First-principles data

## cubic Ti$_4$SiC$_3$ (Pm-3m)
r2SCAN results
electronic density of states near the Fermi level (within about 0.4 eV): 0.174 states/eV per atom
highest Gamma-point phonon wavenumber of the calculated cell: 635.7 cm^-1
formation energy referenced to the Fm-3m phases of TiC and TiSi: 374.6 meV/atom

## triclinic NbMoRuNi (P-1)
r2SCAN+rVV10 results
electronic density of states near the Fermi level (within about 0.4 eV): 0.748 states/eV per atom

## tetragonal YZrZnCd (I4/mmm)
BLYP results
electronic density of states near the Fermi level (within about 0.4 eV): 0.948 states/eV per atom

## Sr2Ni2InSn5 (Amm2)
r2SCAN+rVV10 results
electronic density of states near the Fermi level (within about 0.4 eV): 0.348 states/eV per atom

## tetragonal Hf$_2$Co$_4$AgAu (I4/mmm)
r2SCAN results
electronic density of states near the Fermi level (within about 0.4 eV): 0.426 states/eV per atom
spin polarization P close to the Fermi level: -58.84 %
highest Gamma-point phonon wavenumber of the calculated cell: 250.5 cm^-1
largest on-site spin moment: 0.793 Bohr magnetons
formation energy referenced to the P4/mmm phases of HfCo$_2$Au and HfCo$_2$Ag: -0.547 meV/atom

## monoclinic Mg$_4$Pt$_3$AuAl$_2$ (C2)
PBEsol results
electronic density of states near the Fermi level (within about 0.4 eV): 0.314 states/eV per atom
polycrystalline shear modulus in the Voigt-Reuss-Hill approximation: 47.41 GPa
E$_{Hill}$: 123.7 GPa
highest Gamma-point phonon wavenumber of the calculated cell: 420.2 cm^-1
isotropic Poisson ratio (VRH): 0.304
longitudinal wave velocity of the polycrystalline aggregate: 4.364 km s⁻¹

## Cu4AlGaS6 (Cm), +2.4% biaxial strain in the (001) plane
r2SCAN results
electronic density of states near the Fermi level (within about 0.4 eV): 0.536 states/eV per atom
strain energy E$_s$: 9.872 meV/atom
average in-plane normal stress (+ tensile, − compressive): 3.588 GPa

## Zr4TaAl (Amm2)
AM05 results
electronic density of states near the Fermi level (within about 0.4 eV): 1.087 states/eV per atom

## monoclinic ZrPtSe$_2$Te$_2$ (Cm)
rVV10 results
electronic density of states near the Fermi level (within about 0.4 eV): 0.282 states/eV per atom
highest Gamma-point phonon wavenumber of the calculated cell: 222.8 cm^-1

## tetragonal LaSnP$_2$ (P4/mmm)
SCAN results
remark: doubtful
electronic density of states near the Fermi level (within about 0.4 eV): 0.358 states/eV per atom

## monoclinic Fe$_2$Co (C2/m)
HSE06 results
electronic density of states near the Fermi level (within about 0.4 eV): 0.267 states/eV per atom
spin polarization P close to the Fermi level: -12.91 %
largest on-site spin moment: 3.201 Bohr magnetons

## monoclinic Ga$_4$AlBN$_2$As$_4$ (Cm)
rev-vdW-DF2 results
electronic density of states near the Fermi level (within about 0.4 eV): 0.086 states/eV per atom

## orthorhombic In$_6$NPSb$_4$ (Pmm2)
LAK results
electronic density of states near the Fermi level (within about 0.4 eV): 0.081 states/eV per atom

## orthorhombic TaNb$_3$Ru$_4$ (Imm2)
LDA results
electronic density of states near the Fermi level (within about 0.4 eV): 0.952 states/eV per atom

## cubic CrRu$_3$ (Pm-3m)
TASK results
electronic density of states near the Fermi level (within about 0.4 eV): 1.062 states/eV per atom

## hexagonal HfMoCN (P-6)
r2SCAN results
electronic density of states near the Fermi level (within about 0.4 eV): 0.422 states/eV per atom

## tetragonal NbWO$_4$ (P-42$_1$m)
PBEsol results
electronic density of states near the Fermi level (within about 0.4 eV): 0.384 states/eV per atom
polycrystalline shear modulus in the Voigt-Reuss-Hill approximation: 119.4 GPa
E$_{Hill}$: 312.1 GPa
stiffness matrix element C11: 387.5 GPa
stiffness matrix element C12: 288.1 GPa
stiffness matrix element C13: 173.3 GPa

## Sn3Si4Ge7 (R3m)
PBEsol results
electronic density of states near the Fermi level (within about 0.4 eV): 0.104 states/eV per atom
polycrystalline shear modulus in the Voigt-Reuss-Hill approximation: 40.17 GPa
E$_{Hill}$: 99.82 GPa
stiffness matrix element C11: 120.8 GPa
stiffness matrix element C12: 39.84 GPa
stiffness matrix element C13: 30.67 GPa

## orthorhombic TaTi$_2$Ni$_6$Al$_3$ (Immm)
MS-B86bl results
electronic density of states near the Fermi level (within about 0.4 eV): 0.712 states/eV per atom

## Ti3Te2 (I4/mmm)
LDA results
electronic density of states near the Fermi level (within about 0.4 eV): 0.889 states/eV per atom

## trigonal LiPd$_2$Cu$_9$ (P-3m1)
HSE06 results
electronic density of states near the Fermi level (within about 0.4 eV): 0.218 states/eV per atom

## BaYLi2 (P4/mmm)
r2SCAN+SOC results
electronic density of states near the Fermi level (within about 0.4 eV): 1.171 states/eV per atom

## CsCl-type ScAg
PBEsol results
electronic density of states near the Fermi level (within about 0.4 eV): 1.008 states/eV per atom
polycrystalline shear modulus in the Voigt-Reuss-Hill approximation: 33.84 GPa
E$_{Hill}$: 90.42 GPa
stiffness matrix element C11: 118.2 GPa
stiffness matrix element C12: 78.68 GPa
stiffness matrix element C44: 48.54 GPa

## rhombohedral WS$_2$ (R-3m)
BEEF-vdW results
electronic density of states near the Fermi level (within about 0.4 eV): 0.456 states/eV per atom
highest Gamma-point phonon wavenumber of the calculated cell: 368.9 cm^-1

## orthorhombic La$_2$PtGe$_3$ (Pmm2)
r2SCAN+SOC results
electronic density of states near the Fermi level (within about 0.4 eV): 0.428 states/eV per atom

## cubic MgTi$_2$O$_4$ (Fd-3m)
TM results
electronic density of states near the Fermi level (within about 0.4 eV): 0.593 states/eV per atom

## hexagonal MgAlB$_4$ (P6/mmm), SL with (m, n) = (2, 2)
PBEsol results
electronic density of states near the Fermi level (within about 0.4 eV): 0.125 states/eV per atom

## tetragonal La$_2$MnZnN (P4/mmm)
AM05 results
electronic density of states near the Fermi level (within about 0.4 eV): 0.728 states/eV per atom
largest on-site spin moment: 2.537 Bohr magnetons

## tetragonal Mo$_2$RuIr$_5$Al$_4$ (I4/mmm), uniaxial [100] strain of +1.6%, laterally clamped
r2SCAN results
electronic density of states near the Fermi level (within about 0.4 eV): 0.289 states/eV per atom
strain energy E$_s$: 5.129 meV/atom
σ$_{uniaxial}$ (tensile > 0): 7.244 GPa

## triclinic VRuCoPt (P-1)
PBEsol results
electronic density of states near the Fermi level (within about 0.4 eV): 0.845 states/eV per atom

## orthorhombic Nb$_8$AsP$_7$ (Cmm2)
PBEsol results
electronic density of states near the Fermi level (within about 0.4 eV): 0.256 states/eV per atom

## monoclinic FePtNi$_{10}$ (C2/m), uniaxial [010] strain of -2.4%, laterally clamped
PBEsol results
electronic density of states near the Fermi level (within about 0.4 eV): 1.253 states/eV per atom
spin polarization P close to the Fermi level: -55.26 %
largest on-site spin moment: 2.891 Bohr magnetons
strain energy E$_s$: 6.322 meV/atom
σ$_{uniaxial}$ (tensile > 0): -7.936 GPa